According to r²SCAN+rVV10, the reaction O-H* + Mo(NtBu)2(NMe2)2 → O-Mo(NtBu)2(NMe2)* + HNMe2 (Mo(NtBu)2(NMe2)2 = bis(tert-butylimido)bis(dimethylamido)molybdenum) at a full inhibitor layer of trimethoxy(propyl)silane (bound by Si(nPr)(OMe)3 + H* → SiC5H13O2* + CH4O; 2.8 per nm²), less one molecule per cell, on a-SiO2 with an OH site density of 4.1 sites/nm² (in-plane cell area 1.45 nm²) (remark: not checked against measurements; one patch of a glass that a learned potential made; the slab has a lower form) has a transition-state energy (relative to the separated reactants) of -0.22 eV, an activation barrier (from the adsorbed state) of 0.76 eV, a reaction energy (from the separated reactants to the adsorbed products) of -0.90 eV and a reaction energy (from the separated reactants to the separated products) of 0.19 eV.
According to rev-vdW-DF2//r²SCAN+rVV10, the reaction O-[C3H9Si]* + AlMe3 → O-AlMe2* + [C3H9Si]Me (AlMe3 = trimethylaluminium) at a full inhibitor layer of (dimethylamino)trimethylsilane (bound by SiMe3(NMe2) + H* → SiC3H9* + C2H7N; 2.7 per nm²) on a-Al2O3 with an OH site density of 7.2 sites/nm² (in-plane cell area 1.11 nm²) (remark: not checked against measurements; one patch of a glass that a learned potential made; the slab has a lower form) has a transition-state energy (relative to the separated reactants) of 0.69 eV, an activation barrier (from the adsorbed state) of 1.34 eV, a reaction energy (from the separated reactants to the adsorbed products) of -0.47 eV and a reaction energy (from the separated reactants to the separated products) of 0.02 eV.
At the rev-vdW-DF2//r²SCAN+rVV10 level, the reaction MoCl5 → MoCl4* + Cl* at a full inhibitor layer of hexanethiol (bound by HexSH → C6H13S* + ½ H2; 6.1 per nm²) on clean W(110) (in-plane cell area 1.48 nm²) (remark: not checked against measurements; the inhibitors move aside, over an unknown barrier; the top may be a constrained point on the way into the layer) shows a transition-state energy (relative to the separated reactants) of 2.91 eV and a shift of the transition-state energy by the inhibitor (inhibited less uninhibited surface, each at its best site) of 9.05 eV.
At the rev-vdW-DF2//r²SCAN+rVV10 level, the reaction N-H* + Ru(tmm)(CO)3 → N-Ru(CO)3(tmm·H)* (Ru(tmm)(CO)3 = tricarbonyl(trimethylenemethane)ruthenium) at a full inhibitor layer of acetic acid (bound by AcOH + NH2* → C2H3O2* + NH3; 4.3 per nm²), less one molecule per cell, on NH2/NH-terminated amorphous Si3N4 (4.3 NH2/nm², 4.3 NH/nm²) (in-plane cell area 1.16 nm²) (remark: not checked against measurements; from a constrained structure, not a true saddle; its edge-sharing tetrahedra may be unusually reactive; one patch of a glass that a learned potential made; the slab has a lower form; the true top may be higher) shows a transition-state energy (relative to the separated reactants) of 0.95 eV, an activation barrier (from the adsorbed state) of 1.49 eV and a shift of the transition-state energy by the inhibitor (inhibited less uninhibited surface, each at its best site) of 0.56 eV.
At the rev-vdW-DF2//r²SCAN+rVV10 level, the reaction O-H* + MoF6 → O-MoF5* + HF on H/O/TiN(111) with a full O layer on the next-layer N sites and an H:O ratio of 1:3, H sitting on O (in-plane cell area 0.93 nm²) (remark: r2SCAN+rVV10 missed its lab check on barriers) shows a transition-state energy (relative to the separated reactants) of -0.45 eV.
According to optB88-vdW//r²SCAN+rVV10, the reaction Ru(EtCp)2 → C14H17Ru* + H* (by C-H scission; Ru(EtCp)2 = bis(ethylcyclopentadienyl)ruthenium) at a full inhibitor layer of thiophene (bound by thiophene → C4H4S*; 2.5 per nm²), less one molecule per cell, on bare Ru(0001) (1.57 nm² cell) (remark: not checked against measurements; an unconfirmed saddle) has a transition-state energy (relative to the separated reactants) of -0.26 eV, an activation barrier (from the adsorbed state) of 1.03 eV and a shift of the transition-state energy by the inhibitor (inhibited less uninhibited surface, each at its best site) of 1.42 eV.
At the rev-vdW-DF2//r²SCAN+rVV10 level, the reaction O-H* + Hf(NMe2)4 → O-Hf(NMe2)3* + HNMe2 (Hf(NMe2)4 = tetrakis(dimethylamido)hafnium) at a full inhibitor layer of benzenethiol (bound by PhSH + OH* → C6H5S* + H2O; 4.2 per nm²) on a-HfO2 with an OH site density of 6.7 sites/nm² (in-plane cell area 1.19 nm²) (remark: not checked against measurements; from a constrained structure, not a true saddle; one patch of a glass that a learned potential made) shows a transition-state energy (relative to the separated reactants) of 2.47 eV, an activation barrier (from the adsorbed state) of 3.16 eV and a shift of the transition-state energy by the inhibitor (inhibited less uninhibited surface, each at its best site) of 4.14 eV.